First-principles data

Experimentally, undoped BaMoO4 (scheelite, I41/a) has an optical gap of 4.47 eV (powder, ball-milled 30 min at 850 rpm, crystallite size 27 nm, UV-Vis absorption). Calculations on Ce substituting for Ba in scheelite-type BaMoO4 [I41/a] (1 in 4) with RS-DDH (remark: doubtful) yield a calculated widest band gap in the vicinity of the Fermi level of 2.304 eV.